Calculations on ordered InTe0.25Se0.25S0.5 (P3m1) with LDA yield an energy of mixing ΔE_mix (reference states: In2SeS and In2TeS, both in space group P3m1) of 4.787 meV per atom.